Computed values

Q: What does HSE06 ΔSCF on r²SCAN+rVV10 geometries give for an O atom (bonded to N and 2 Hf of the surface) of reacted atomic O (turned into H2NO (with NH2 from the slab, on Hf)) on aminated (001)-oriented monoclinic HfO<sub>2</sub> with surface densities of 3.8 nm⁻² for bridging NH<sub>2</sub> and 3.8 nm⁻² for bridging OH (coverage 0.95 per nm²) (remark: its lab check passed, but had no case like this; the surface is metastable, as it has a lower form; other products may be lower)?
A: The BE(O 1s) relative to E<sub>vac</sub> of the surface prior to adsorption (single-line experimental calibration) is 536.31 eV and the O 1s binding energy shift relative to the substrate peak is 1.61 eV.